formula, symmetry, system, functional, average DOS within approximately ±0.2 eV of the Fermi level [states/eV per atom]
Pd₄PtTa₂(1 0 0), C2/m, film thickness 8.9 Å, HSEsol+SOC, 0.474